Simulation summary

Compound, System, Theory, Remark, Hole mass (harmonic mean over directions) [m_e]
fluorite-type BaF2, under 2.5 GPa, LAK, doubtful, 3.535
lithium fluoride LiF, -, WC, doubtful, 2.304